Calculated properties

compound; space group; system; functional; remark; stored defect energy after relaxation [eV]
AlAs; F4̄3m, #216; lattice As atom given an initial recoil energy, single 14.3 eV recoil along [1 0.08 0.09] in a 144-atom cell at 0 K, 4-fold Al coordination, launched 55° from the vector to a bonded neighbour, initial line of flight passing 1.5 Å from the Al atom 4.5 Å ahead; PBEsol on r2SCAN geometries; not checked against measurements; 6.72
BN; -; recoiling B atom, hexagonal BN structure, bonded to 3 N, 192-atom cell at 0 K, at r2SCAN+rVV10's lattice, kicked about 3° off [0001], 88° from pointing at a bonded neighbour, on a line that passes 0.2 Å from the N atom 3.2 Å ahead, one trajectory after a recoil of 39.1 eV; r²SCAN; not checked against measurements; 9.33